With r²SCAN, harmonic, we obtain for CeNiAl (space group P6̄2m, #189) a square root of the one-axis MSD of nickel atoms at 298 K calculated with the r²SCAN functional of 0.098 Å.